Computed values

| compound | case | theory | remark | result |
|---|---|---|---|---|
| the reaction CHCHCHCHCH* → CHCHCHCCH* + H* on Si-terminated TaSi2(10-12) | - | optB88-vdW//rev-vdW-DF2 | not checked against measurements | ΔE_r (each adsorbed species calculated separately) -0.10 eV |
| WCl5 adsorbed on AlN(0001), with NH2 on three in four of the top Al atoms and NH3 on the rest | coverage 1.00 per nm², intact | RPBE-D3//r²SCAN+rVV10 | not checked against measurements; the slab has an unscreened polarization field; a bond of the surface opens | E_slab+ads − E_slab − E_ads,free -1.00 eV |